CoNiPt₂Zr₄ in Pm
functional: AM05
remark: doubtful: it includes the strain energy of another functional's geometry
formation energy per atom: -0.72 eV per atom

Ge₄MoW (010) surface in Cmmm, film 8.2 angstroms in thickness
functional: r2SCAN+SOC
D(E) averaged from about 0.2 eV below to about 0.2 eV above EF: 0.567 states/eV per atom

Mn₂S₄Ti (010) surface in C2/m, film 4.9 angstroms in thickness
functional: r2SCAN
remark: doubtful
surface energy: 0.65 J m⁻²

HgSiS in Pmn21
functional: PBEsol
lattice parameter a: 3.285 Å
unit-cell parameter b: 7.348 Å
unit cell dimension c: 5.141 Å
calculated density: 6.978 g/cm^3
mean nearest-neighbour (NN) spacing: 2.523 Å
mean Si–neighbor distance (3 nearest neighbors): 2.338 Å

CdMgS₃Zn (101̄0) surface in P6₃mc, film 6.9 angstroms in thickness
functional: LDA
calculated band gap Eg: 0.28 eV

Rh₅SiZn₄ (110) surface in P4/mmm, film 8.3 angstroms in thickness
functional: HSE06
calculated band gap Eg: 0.00 eV

HfN₅Ti₄ (010) surface in Immm, film 6.4 angstroms in thickness
functional: PBEsol
surface energy: 1.51 J m⁻²

AsCa₂H (100) surface in P4/nmm, film 10.9 angstroms in thickness
functional: r2SCAN+D3(BJ)
E_vac − E_VBM: 2.99 eV

In3BN4 in P-43m, neutral In vacancy, 64-atom cell
functional: PBEsol
D(E) averaged from about 0.4 eV below to about 0.4 eV above EF: 0.258 states/eV per atom

Mg6ZnAl in P-6m2, neutral Al-on-Zn antisite, 48-atom cell, from the pure elements
functional: SG4
E_f: 0.16 eV

Bi₄Cs₃Pt₂Rb in Amm2
functional: HSE06
volume per atom: 41.5 Å³/atom

Mo₄S₈Se₂Ti in Cm, freestanding sheet, 1L
functional: r2SCAN
remark: doubtful: the gap is so narrow that the bands may be crossed or inverted
calculated band gap Eg: 0.12 eV

Cd₄MgS₂Te₃ (112̄0) surface in R3m, film 6.6 angstroms in thickness
functional: HSE06
E_vac − E_VBM: 6.04 eV

trigonal BaSi₂ in P3̄m1, neutral C interstitial, 27-atom supercell
functional: r2SCAN
largest displacement magnitude among host-lattice atoms: 0.358 Å

Sc5RhAu4 in P4/mmm
functional: r2SCAN+SOC
D(E) averaged from about 0.4 eV below to about 0.4 eV above EF: 0.659 states/eV per atom

CuPt₂Zn (100) surface in I4/mmm, film 7.9 angstroms in thickness
functional: PET-MAD-S 1.6 (machine-learned potential)
surface energy: 1.88 J m⁻²

AsCuPd₅ in P4/mmm, neutral Pd vacancy (11-fold site), supercell size: 28 atoms, reference: pure elements
functional: r2SCAN
E_f: 1.12 eV

As₄BGaIn₂ in Pm, Se substituting for As (site 7 of 8), 1/16 substitution
functional: r2SCAN
lattice parameter a: 7.032 Å
unit-cell parameter b: 4.004 Å
unit cell dimension c: 13.37 Å
mean distance between the dopant and its 4 nearest neighbours: 2.679 Å
change in average atomic volume: 0.945 %

TaTe₄ in C2/c, Cd substituting for Ta, 1/6 substitution
functional: r2SCAN
calculated highest occupied to lowest unoccupied eigenvalue gap: 0.000 eV

La2IrPt3Ga4 in C222, Zn substituting for Ga (site 2 of 3), 1 in 12
functional: HSE06
remark: doubtful: it includes the strain energy of another functional's geometry
energy of substitution: 0.53 eV

Bi₅S₂SbTe₇ in Cm
functional: LDA
hole conductivity effective mass (directional harmonic mean): 0.303 m0

Nb3WSe8 in Cm, sheet, 1 layer
functional: HSE06+D3(BJ)
D(E) averaged from about 0.2 eV below to about 0.2 eV above EF: 0.360 states/eV per atom

S₂SeSiY₄ in P2/m
functional: r2SCAN
formation energy per atom: -1.95 eV per atom

AsCu₃Se₄ in Pmn2₁
functional: SevenNet-0 (machine-learned potential)
volume per atom: 22.1 Å³/atom